First-principles data

vdW-DF2 gives YIrH6 in R-3m, no. 166 a lowest optical-branch frequency at the BZ center (negative for an imaginary mode) of -134.3 1/cm.
r2SCAN predicts that PdAuNiSn2 in P3m1, no. 156 (-0.5% equibiaxial strain in (10-10)) has a lowest optical-branch frequency at the BZ center (negative for an imaginary mode) of 56.24 1/cm.